We ran rev-vdW-DF2 on the reaction Ru(Me-amd)2(CO)2* → Ru(Me-amd)(CO)2* + Me-amd* on Ru(0001) precovered with 4.4 C2H5 per nm² (1.59 nm² cell, Me-amd: N,N'-dimethylacetamidinate) (remark: this method missed its lab check on clean surfaces' barriers; the layer rearranges into a higher form than its reference, and a lower one may exist; the search may have missed a lower arrangement of the layer; DFT didn't follow the whole path) and found that its transition-state energy relative to the adsorbed reactant is 0.42 eV and its transition-state energy referenced to the vapour-phase reactant is -1.51 eV.
When the dissociation of adsorbed CO into adsorbed C and O atoms on Rh(211) with 9.4 preadsorbed CO per nm² (slab area 1.07 × 10⁻¹⁴ cm² per cell) is calculated with rev-vdW-DF2 (remark: this method missed its lab check on clean surfaces' barriers; the barrier may be too high, as the path starts above the reactants' lowest state), the transition-state energy relative to the adsorbed reactant is 2.51 eV, the Ea of the reverse step, with the products adsorbed apart as the reference is 1.51 eV, the transition-state energy referenced to the vapour-phase reactant is 0.94 eV and the transition-state energy relative to that on the clean surface, both referenced to the gas phase is 1.41 eV.
When the reaction Ir(MeCp)(cod)* → Ir(cod)* + (MeCp)* on Ir(111) precovered with 5.6 NH per nm² (1.61 nm² cell, cod: 1,5-cyclooctadiene) is calculated with rev-vdW-DF2 (remark: this method missed its lab check on clean surfaces' barriers; the layer has a lower arrangement that the search missed; the search may have missed a lower arrangement of the layer; DFT didn't follow the whole path), the transition-state energy relative to the adsorbed reactant is 1.95 eV and the transition-state energy referenced to the vapour-phase reactant is 0.87 eV.